Computed values

| formula | space group | system | method | remark | result |
|---|---|---|---|---|---|
| α-quartz silicon dioxide | - | Ga_Si-Ge_Si pair, q = -1 | r²SCAN | - | Bader charge of one O atom 0.8 Å from the defect center -1.27 e; Bader charge of one O atom 2.3 Å from the defect center -1.47 e; Bader charge of one O atom 2.4 Å from the defect center -1.50 e; Bader charge of one O atom 2.7 Å from the defect center -1.50 e; Bader charge of one O atom 2.8 Å from the defect center -1.47 e; O Bader charge (mean of 2 atoms, 3.0 Å from defect centre) -1.49 e |
| ordered Hf0.5Zr0.5O2 | Pc, #7 | Mg_Hf-H_i pair, polar orthorhombic phase, alternating Hf/Zr (001) layers, charge state -1 | r²SCAN | - | Bader charge of one O atom 1.2 Å from the defect center -1.38 e; Bader charge of one O atom 1.8 Å from the defect center -1.34 e; Bader charge of one O atom 2.0 Å from the defect center -1.34 e; Bader charge of one O atom 2.8 Å from the defect center -1.36 e; O Bader charge (mean of 2 atoms, 2.9 Å from defect centre) -1.35 e; Bader charge of one O atom 3.0 Å from the defect center -1.36 e |
| a-InGaZnO4 functionalized with OH at 6.9 groups/nm² | - | surface O atom (bonded to H and In, and to Al of the adsorbate; donating an H bond to O; 2.0 Å below the adsorbate-free surface's top heavy atom) beside the adsorbed product of the step O-H* + O-AlMe2* → (O)2AlMe* + CH4 (earlier: AlMe3 monomer binds at O-H and loses Me as CH4), coverage 0.86 × 10¹⁴ cm⁻² | r2SCAN on r2SCAN+rVV10 geometries | one small patch, and a learned potential made the glass; the surface is metastable, as it has a lower form; the product may have lower forms | ground-state q_Bader(O) -1.48 e; final-state partial charge on O from Bader analysis, including the charge of the core hole -0.95 e |
| ruthenium metal | P63/mmc, #194 | O interstitial at the (10-12) coherent twin boundary | r²SCAN | - | QTAIM charge of O at the energetically most favorable site in the fault -0.99 e; nearest-neighbour distance of O at the lowest-energy site in the fault 1.962 Å; Bader charge on O in the bulk-like region far from the fault -0.98 e; shortest interatomic distance to O at a site far from the fault 1.883 Å; ΔV_rel at a site remote from the fault plane 10.8 Å3 |
| Ir(111), with a quarter layer of O in fcc hollows (2×2) | - | O atom (in C4O4W; bonded to C; O-C 1.15 Å; one of 3 alike) of reacted W(CO)6 (split into C4O4W (on Ir and O) and 2 × CO (on Ir)), coverage 0.98 per nm² | r2SCAN on r2SCAN+rVV10 geometries | other products may be lower | ground-state q_Bader(O) -1.11 e; final-state partial charge on O from Bader analysis, including the charge of the core hole -0.72 e; adsorbate Bader electron gain in the core-hole state (overstates charge transfer) 0.90; spread of initial-state O 1s binding-energy shifts over like sites (maximum minus minimum) 0.35 eV |
| cubic Y2O3 | Ia-3 | Zn on Y's site, charge -1, on the Y site with 6 O at 2.28 Å, atom: O with 3 Y at 2.22 to 2.29 Å and 1 Zn at 2.27 Å, 2.3 Å from the defect | r²SCAN | - | O Bader charge q (ground state) -1.43 e; change in O Bader charge relative to the perfect crystal 0.04 e |
| aminated (001)-oriented monoclinic HfO2 with surface densities of 3.8 nm⁻² for bridging NH2 and 3.8 nm⁻² for bridging OH | - | surface O atom (bonded to H and 2 Hf; donating an H bond to O; 0.9 Å below the surface's top heavy atom; one of 4 alike) | r2SCAN on r2SCAN+rVV10 geometries | the surface is metastable, as it has a lower form | ground-state q_Bader(O) -1.36 e; final-state partial charge on O from Bader analysis, including the charge of the core hole -0.83 e |
| a-Al2O3 functionalized with OH at 7.2 groups/nm² | - | surface O atom (bonded to H and 2 Al; donating an H bond to O; 2.5 Å below the adsorbate-free surface's top heavy atom) beside intact adsorbed Al(NMe2)3, coverage 0.90 × 10¹⁴ cm⁻² | r2SCAN on r2SCAN+rVV10 geometries | one small patch, and a learned potential made the glass; the surface is metastable, as it has a lower form; at best metastable, as a reacted form is lower; a bond of the surface opens | ground-state q_Bader(O) -1.57 e; final-state partial charge on O from Bader analysis, including the charge of the core hole -0.91 e |
| pristine Mo(110) | - | O atom (bonded to H and C, and to 2 Mo of the surface) of intact adsorbed iPrOH, coverage 0.89 × 10¹⁴ cm⁻² | r2SCAN on r2SCAN+rVV10 geometries | - | ground-state q_Bader(O) -1.24 e; final-state partial charge on O from Bader analysis, including the charge of the core hole -0.89 e; adsorbate Bader electron gain in the core-hole state (overstates charge transfer) 0.53 |
| aluminum nitride | P63mc, #186 | oxygen replacing nitrogen at the prismatic stacking fault on the (11-20) plane, R = 1/2[1-101], q = +1 | r²SCAN | - | Bader charge of O at the site nearest the fault plane -1.79 e; nearest-neighbour distance of O at the site closest to the fault plane 1.878 Å; Bader charge on O in the bulk-like region far from the fault -1.80 e; shortest interatomic distance to O at a site far from the fault 1.954 Å |
| o-Hf0.5Zr0.5O2 layer with TiN(111) contacts on both sides and a surplus of 5.6 O atoms per nm² | - | O atom (bonded to 3 Ti at 2.03 to 2.64 Å and 2 Hf at 2.14 to 2.27 Å; 2.3 Å from the defect's centre; 1.5 Å into the orthorhombic Hf0.5Zr0.5O2 from the electrode's outer plane that the polarization points towards) at F on O's site (2.0 Å into the orthorhombic Hf0.5Zr0.5O2 from the electrode's outer plane that the polarization points towards) in a stack | r²SCAN | one small model of the interface; the oxide has a head-to-head domain wall | q_Bader(O) in the ground state -1.40 e; electron gain on the core-hole atom in bands within about 1 eV of the Fermi level -0.01 |
| monoclinic ZrO2 | P21/c | Si on Zr's site next to interstitial H, charge -1 | r²SCAN | - | O Bader charge (mean of 2 atoms, 2.0 Å from defect centre) -1.50 e; Bader charge of one O atom 2.1 Å from the defect center -1.50 e; O Bader charge (mean of 3 atoms, 2.5 Å from defect centre) -1.30 e; Bader charge of one O atom 2.6 Å from the defect center -1.30 e; Zr Bader charge (mean of 2 atoms, 3.4 Å from defect centre) 2.65 e; Zr Bader charge (mean of 2 atoms, 3.5 Å from defect centre) 2.67 e |